Simulation summary

Compound & Symmetry & Functional & Remark & Formation energy referenced to the P-3m1 phases of Ca2IrZn6 and Ba2IrZn6 [meV atom⁻¹] \\
\hline
BaCaIrZn6 intermetallic & P3m1 & BLYP & doubtful: it includes the strain energy of another functional's geometry & 50.82 \\